Task: estimate the r2SCAN result for C on Al's site next to N on O's site in alpha-Al2O3 (space group R-3c) (charge -2, atom: Al with 5 O at 1.77 to 2.06 Å and 1 N at 2.10 Å, 2.1 Å from the defect).
Answer: Bader charge of Al (ground state) 2.50 e and change in the Bader charge of Al (from the perfect crystal) -0.01 e

Q: What does HSE06 give for an Al atom (bonded to 3 O at 1.82 to 1.98 Å and 2 N at 1.82 to 2.10 Å; 0.5 Å into the amorphous Si3N4 from the interface) in a stack of amorphous Al2O3 on amorphous Si3N4 (remark: one small model of the interface)?
A: The intrinsic-atomic-orbital (IAO) charge of Al (ground state) is 1.24 e.

Q: What does r2SCAN give for heavily B-doped 4H-SiC (P6_3mc) with 2.08% substitution on the C sublattice (1.0×10²¹ cm⁻³) (periodic array of neutral dopants, site beside 4 Si (quasi-cubic), at the undoped r2SCAN lattice, site symmetry 3m) (remark: not checked against measurements; another form is close in energy, and other methods may prefer it)?
A: The mean nearest-neighbor distance of B is 1.926 Å, the shortest nearest-neighbor distance of B is 1.925 Å, the longest nearest-neighbor distance of B is 1.926 Å, the displacement of B from the lattice site is 0.00 Å, the mean nearest-neighbor distance of the replaced atom in the undoped host is 1.887 Å and the mean linear lattice strain if the cell were freed is 0.164 %.

Task: estimate the PBEsol ΔSCF on r²SCAN+rVV10 geometries result for a C atom (bonded to 3 H and N; one of 8 alike) of intact adsorbed Hf(NMe2)4 on clean Ru(0001) surface (surface concentration Γ = 0.99 nm⁻²) (remark: its lab check passed, but had no case like this).
Answer: core-level C 1s binding energy (from the Fermi level, calibrated to one measured line) 285.37 eV

Q: What does r2SCAN give for an O atom (bonded to 2 In and 1 Ga; 3.66 Å from the defect) at interstitial H (charge +1; as a hydroxyl; nearest metals Ga at 2.5 Å, Ga at 2.6 Å, In at 2.7 Å, In at 3.0 Å and In at 3.0 Å) in amorphous In-Ga oxide (In:Ga = 1:1) (remark: such values missed their lab check; a learned potential made the glass)?
A: The quadrupole coupling C_Q of ¹⁷O is 4.69 MHz and the field-gradient asymmetry η is 0.87.

Q: What does HSE06 on r²SCAN geometries give for an In atom (neighbours O at 2.05, 2.10, 2.10, 2.20 and 2.20 Å; nearest metal Zn at 2.98 Å; 5.02 Å from the defect) at an O vacancy (charge +1; the missing O was bonded to 3 In and 1 Ga; nearest metals In at 2.0 Å, In at 2.2 Å, In at 2.3 Å, Ga at 2.9 Å and Zn at 3.2 Å) in amorphous In-Ga-Zn oxide (In:Ga:Zn = 3:1:2) (remark: a learned potential made the glass; this form is never the stable one in HSE06)?
A: The net s spin on the atom (in its PAW sphere) is 0.001 electrons, the net p spin on the atom (in its PAW sphere) is 0.001 electrons and the net d spin on the atom (in its PAW sphere) is 0.000 electrons.

Task: estimate the PBEsol result for Sb solute occupying a host-atom site in the Σ5 (310)/[001] symmetric tilt GB of fcc Cu (one Sb per 0.20 nm² of grain boundary, 0 K tensile test along the boundary normal without Poisson contraction, 40-site bicrystal, smallest width 3.6 Å, boundary separation 12 Å, strain referenced to the pristine bicrystal length, tensile positive) (remark: not fully relaxed).
Answer: normal stress (at 19.5% strain) 9.9 GPa and normal stress (at 21% strain) 10.3 GPa

Q: What does r²SCAN+rVV10 give for the reaction Al(CH3)* + F* + Al(CH3)3(g) → Al(CH3)2* + AlF(CH3)2(g) at a top Al atom (originally bonded to 5 F) on amorphous AlF$_{3}$ (a-AlF$_{3}$) (surface area of 1.39 nm² per cell) (remark: not checked against measurements; a state may be metastable; one site of one small amorphous model)?
A: The reaction energy of the ligand's uptake is 0.88 eV.